{"formula": "amorphous 5:1:6 indium-gallium-zinc oxide", "case": "O atom (bonded to 2 In and 2 Zn at 2.06 to 2.17 Å), quenched, defect-free, sample ID 6", "xc": "DFT-r2SCAN", "remark": "such values missed their lab check; a learned potential made the glass", "electric quadrupole coupling constant C_Q of the O-17 nucleus [MHz]": -1.94, "electric field gradient asymmetry parameter": 0.82}
{"formula": "trinickel silicide", "sg": "Pm-3m", "case": "L12, (111)[11-2] shear, remaining stress components relaxed to zero", "xc": "DFT-r2SCAN", "remark": "past the first instability in r2SCAN", "deformation energy (21% strain in shear) [meV atom⁻¹]": 88.1}